Computed values

- Y2TaNb3Ge4 in C222: r2SCAN meta-GGA density 7.913 g/cm³, mean distance to the nearest neighbour 2.678 Å, lattice constant a 5.701 Å, lattice constant b 11.99 Å, lattice constant c 5.700 Å, mean distance from Ta to its 8 nearest neighbours 2.763 Å
- Ta₄NbC₅, (001)-cut slab, about 9 Å thick, with hafnium in place of the outermost tantalum: HSE06 hybrid DFT work function 3.27 eV
- La3YSb4 in Cmmm, Lu substituting for Y, 1 in 4: optPBE-vdW density of states within about 0.4 eV of the Fermi level 0.172 states/eV per atom
- trigonal Hf₂TaNb₃C₆ in P3̄m1, trigonal, neutral Hf-site vacancy, 36-atom simulation cell: r2SCAN meta-GGA density of states within about 0.4 eV of the Fermi level 0.256 states/eV per atom
- orthorhombic NbTi₃O₈ in Immm, orthorhombic, neutral Ti-site vacancy (site 2 of 2), 36-atom cell, chemical potentials of the pure elements: r2SCAN meta-GGA formation energy 7.08 eV
- tetragonal NaAg₂PS₄ in I4̄2m, tetragonal, Si-on-P substitution, 1/4 substitution: r2SCAN meta-GGA lattice constant a 6.245 Å, lattice constant c 9.146 Å, mean distance from the doped site to its 4 nearest neighbours 2.124 Å, change in volume per atom -0.692 %
- AuCu3-type ScGa₃, Cd-on-Ga substitution, 1/24 substitution: vdW-DF2 (remark: doubtful: it includes the strain energy of another functional's geometry) substitution energy 0.36 eV
- monoclinic Ca₃Ag₂Zn in C2/m, monoclinic, Li-on-Ag substitution, 1/8 substitution: rev-vdW-DF2 density of states within about 0.4 eV of the Fermi level 0.708 states/eV per atom
- rhombohedral Cd₄HgSe₂Te₃ in R3m, rhombohedral, (0 1 0) face, 9.0-Å-thick slab: HSE06 hybrid DFT ionization energy 5.83 eV
- tetragonal Cs₂CaI₂Cl₂ in I4/mmm, tetragonal: WC (remark: doubtful: the cell and its end members may not have kept one structure) energy of mixing from Cs2CaI4 and Cs2CaCl4 in the I4/mmm structure 73.73 meV/atom
- rhombohedral SiGe in R3, rhombohedral, neutral antisite Ge on the Si sublattice (next to 4 Ge), 32-atom simulation cell: GGA-PBEsol density of states within about 0.4 eV of the Fermi level 0.197 states/eV per atom
- Rb2PdI2Br4 in I4/mmm, Cl substituting for Br, 1 in 16: MACE-MPA-0 (machine-learned potential) substitution energy -0.26 eV
- tetragonal Sc₁₀SnSiSe₈ in P4/m, tetragonal: r2SCAN meta-GGA formation energy -1.63 eV per atom
- monoclinic Mg₂HfTiN₄ in P2/m, monoclinic, neutral antisite Hf on the Ti sublattice, 32-atom cell, chemical potentials of the pure elements: PET-OMat-S (machine-learned potential) formation energy -0.64 eV
- tetragonal PtAg₅ in P4/mmm, tetragonal, neutral Ag-site vacancy (site 3 of 3), 24-atom simulation cell: HSE06 hybrid DFT density of states within about 0.4 eV of the Fermi level 0.273 states/eV per atom
- MnVSb2O8 in Cmmm, (100) surface, 9.7 Å film: GGA-PBEsol density of states within about 0.2 eV of the Fermi level 0.215 states/eV per atom, spin polarisation near the Fermi level 53.27 %, largest spin moment on one atom 2.882 μB